Computed values

With r²SCAN+U, we obtain for chromic arsenate (space group I4₁md) a stabilisation energy of non-collinear magnetic order with respect to the lowest-energy collinear order of 0.0 meV per magnetic atom, an energy lowering due to spin noncollinearity with the structure frozen of 0.0 meV per magnetic atom, a noncoplanar energy gain ΔE vs. the lowest collinear or coplanar spin arrangement of 0.0 meV per magnetic atom, an energy gain ΔE of the lowest spin order identified, collinear or noncollinear, vs. the candidate's own order of 1.0 meV per magnetic atom, a net magnetisation per magnetic atom with non-collinear spins allowed of 0.00 μ_B and a net magnetization μ₀M with unconstrained spin directions of 0.00 T.
Calculations on Ba₃HfRe₂O₉ (space group P4/mmm) with DFT (r2SCAN) yield a stabilisation energy of non-collinear magnetic order with respect to the lowest-energy collinear order of 0.0 meV per magnetic atom, an energy lowering due to spin noncollinearity with the structure frozen of 0.0 meV per magnetic atom, a noncoplanar energy gain ΔE vs. the lowest collinear or coplanar spin arrangement of 0.0 meV per magnetic atom, an energy gain ΔE of the lowest spin order identified, collinear or noncollinear, vs. the candidate's own order of 0.0 meV per magnetic atom, a net magnetisation per magnetic atom with non-collinear spins allowed of 0.00 μ_B and a net magnetization μ₀M with unconstrained spin directions of 0.00 T.
With DFT (r2SCAN), we obtain for orthorhombic diiron phosphide a stabilisation energy of non-collinear magnetic order with respect to the lowest-energy collinear order of 0.0 meV per magnetic atom, an energy lowering due to spin noncollinearity with the structure frozen of 0.0 meV per magnetic atom, a noncoplanar energy gain ΔE vs. the lowest collinear or coplanar spin arrangement of 0.0 meV per magnetic atom, an energy gain ΔE of the lowest spin order identified, collinear or noncollinear, vs. the candidate's own order of 0.0 meV per magnetic atom, a net magnetisation per magnetic atom with non-collinear spins allowed of 3.06 μ_B and a net magnetization μ₀M with unconstrained spin directions of 1.07 T.
Calculations on lithium manganese dioxide (space group P1) with DFT (r2SCAN) yield a stabilisation energy of non-collinear magnetic order with respect to the lowest-energy collinear order of 0.0 meV per magnetic atom, an energy lowering due to spin noncollinearity with the structure frozen of 0.0 meV per magnetic atom, a noncoplanar energy gain ΔE vs. the lowest collinear or coplanar spin arrangement of 0.0 meV per magnetic atom, an energy gain ΔE of the lowest spin order identified, collinear or noncollinear, vs. the candidate's own order of 0.0 meV per magnetic atom, a net magnetisation per magnetic atom with non-collinear spins allowed of 0.80 μ_B and a net magnetization μ₀M with unconstrained spin directions of 0.26 T.